At the GGA-PBE level, TaNb5S4O4 (Pm) shows a mean distance from Nb to its nearest neighbour of 2.145 Å and a mean distance from Ta to its nearest neighbour of 2.123 Å.